- CdSr2O3 in No. 71: r2SCAN meta-GGA formation energy -2.39 eV per atom
- Ba4As2BrI in No. 166: DFT-LDA formation energy -1.83 eV per atom
- Sn5Si2C in No. 156: r2SCAN meta-GGA formation energy 0.42 eV per atom
- Pb2BeMgP2As2 in No. 1: HSE06 hybrid DFT formation energy -0.12 eV per atom